DFT results

Crystal & Symmetry & Theory & Calculated VBM–CBM gap [eV] \\
\hline
PbSi$_{5}$Se$_{8}$ & C2/m, no. 12 & HSE06 & 0.0 \\